Compound & Symmetry & Case & Method & Substitutional energy [eV] \\
\hline
YB2C2 & P4/mbm & Cl substituting for B, 1 in 16 & DFT-PBEsol & 5.43 \\